DFT results

1. trigonal Ba3MgNbO9Ta [P3m1, trigonal]: r²SCAN net magnetic moment 0.00 μB/atom